DFT results

Calculations on a surface Hf atom (bonded to 5 O, and to O of the adsorbate; 0.8 Å below the adsorbate-free surface's top heavy atom; one of 2 alike) beside intact adsorbed O3 on bare monoclinic HfO2(001) (coverage 0.95 per nm²) with r2SCAN+rVV10 (remark: the surface is metastable, as it has a lower form; at best metastable, as a reacted form is lower; a bond of the surface opens) yield a shortest Hf-O bond distance of 2.02 Å, a maximum bond distance r_max(Hf–O) of 2.24 Å and a hafnium–oxygen bond distance to the adsorbate of 2.17 Å.